DFT results

[PBEsol] Cu2SiSSe2 (Cmc21), (100) surface, 11.4 Å film: electron affinity χ = 3.74 eV
[HSE12] stannite HgCu2SiTe4, (100) facet, 6.1-Å-thick slab: electron affinity χ = 4.08 eV
[HSE06] Bi2Ti2O7 (C2/m), (110) surface, 11.2 Å film: electron affinity χ = 3.41 eV
[r²SCAN+SOC] LaYS3 (P21/m), (001) surface, 15.6 Å film: electron affinity χ = 4.48 eV
[SOGGA] GeO2 (C2/m), (001) facet, 19.6-Å-thick slab: electron affinity χ = 5.59 eV
[r2SCAN] MgKSbCl6 (P312), (11-20) facet, 6.7-Å-thick slab: electron affinity χ = 3.48 eV
[HISS] MgCu2GeSe4 (I-42m), (100) surface, 8.6 Å film: electron affinity χ = 4.44 eV
[HSE06] Ra2GeO4 (I4/mmm), (001) facet, 13.3-Å-thick slab: electron affinity χ = 0.68 eV
[MGGAC] RbAuTe (P63/mmc), (11-20) surface, 7.0 Å film: electron affinity χ = 2.39 eV
[rVV10] Sn3S5Se (P31m), 2D sheet, thickness 1 layer (remark: doubtful): electron affinity χ = 5.41 eV
[PBEsol] VZnInF6 (P312), (11-20) facet, 10.7-Å-thick slab: electron affinity χ = 4.56 eV
[r2SCAN] YAlCO (P63mc), (11-20) surface, 3.4 Å film: electron affinity χ = 1.80 eV
[LDA] MgCdHgTe3 (Cm), (010) surface, 4.6 Å film: electron affinity χ = 3.57 eV
[r²SCAN+D3(BJ)] Al2In3N2P3 (Imm2), (100) facet, 5.6-Å-thick slab: electron affinity χ = 4.44 eV
[optPBE-vdW] Cu3Ag2F8 (C2/m), (110) facet, 15.3-Å-thick slab (remark: doubtful: the cells may differ in a second way, such as a distortion that only some of them made, so their differences needn't come from the stated change): electron affinity χ = 6.44 eV
[r²SCAN+rVV10] AlFeCu2O4 (P-3m1), (10-10) facet, 4.9-Å-thick slab: electron affinity χ = 4.55 eV
[r2SCAN] MoCs2OBr5 (I4mm), (100) facet, 3.7-Å-thick slab: electron affinity χ = 4.24 eV
[HSE06] IrNaK2H6 (Fm-3m), (110) facet, 8.5-Å-thick slab: electron affinity χ = 2.05 eV
[PBEsol] InBi2O4F (C2/m), (010) facet, 5.1-Å-thick slab: electron affinity χ = 4.24 eV
[r2SCAN] K2CsCl3 (Immm), (010) facet, 6.6-Å-thick slab: electron affinity χ = 0.69 eV
[r²SCAN+D3(BJ)] BiRhBr6, sheet: electron affinity χ = 4.83 eV
[rSCAN] wurtzite AlAs, (11-20) facet, 14.0-Å-thick slab: electron affinity χ = 3.87 eV [expt.: AlAs (zincblende, F-43m): electron affinity 3.5 eV (298 K)]
[HISS] CrLiRb2Br6 (P-3m1), (10-10) facet, 6.3-Å-thick slab: electron affinity χ = 3.30 eV
[WC] GeHfO3 (R3m), (11-20) facet, 11.5-Å-thick slab: electron affinity χ = 2.60 eV